When the Ta-W-Co-Cu compound TaWCo9Cu (space group R3m) is calculated with PBEsol, the enthalpy of formation is -0.01 eV/atom.